crystal  space group  functional  ionization potential (semilocal DFT) [eV]  electron affinity at the semilocal level [eV]
tetragonal Hg2Cd2ZnTe5 (100)  I-4m2  r2SCAN+rVV10  5.15  4.59